Computed values

| compound | case | method | remark | shortest intracluster Ag–Ag distance [Å] | shortest adsorbate–O(surface) distance [Å] | cluster net charge from Bader analysis [e] | cluster-projected net spin moment, Hirshfeld scheme [Bohr magnetons] | cluster adhesion energy referenced to the unrelaxed gas-phase cluster in its supported shape (positive means bound) [eV] |
|---|---|---|---|---|---|---|---|---|
| a 6-atom Ag cluster on W(110), with half a layer of O in threefold hollows (2×1) | lowest flat-lying form | r²SCAN+rVV10 | the flat form isn't level | 2.74 | 2.53 | -0.14 | 0.0 | 8.44 |